First-principles data

| compound | symmetry | system | functional | Einstein frequency along the stiffest axis (all other atoms fixed) [cm^-1] | Einstein wavenumber along the intermediate principal axis (all other atoms fixed) [cm^-1] | lowest vibrational wavenumber from the single-atom partial Hessian (all other atoms frozen) [cm^-1] |
|---|---|---|---|---|---|---|
| 3C-SiC | No. 216 | H(i)-Va(Si), 3C polytype, charge -1, C3v symmetry, atom: the defect's H, with 1 C as neighbours | DFT (r2SCAN) | 2899 | 963 | 957 |